Simulation summary

Formula & Method & Remark & Formation energy (against CH4(g) and H2(g)) [eV] \\
\hline
CCHCHCHC(C)CHC(ads) on Ru(10-11) & rev-vdW-DF2 & this method missed its lab check & 6.57 \\